Calculated properties

Calculations on a Ga dangling bond (backed by two As and one O) with Si in place of the Ga near the interface of Al2O3 on Ga-terminated GaAs(001) (0.5 Å inside GaAs from interface 2, where its bottom cation-terminated (001) surface meets Al$_2$O$_3$) with HSE06 (remark: one site in one model; a hybrid's energy for a metal is a doubtful reference; not checked against measurements) yield a passivation reaction energy (negative if exothermic) exchanging atoms with Si and α-Ga (Fermi level at mid-gap of GaAs) of 0.28 eV.